In2BeS4 (I-42m, no. 121)
functional: hybrid DFT (HSE06)
remark: with a line 86% as strong at 209 cm⁻¹
wavenumber of the strongest Raman band above 50 cm⁻¹ at the HSE06 level: 338 cm⁻¹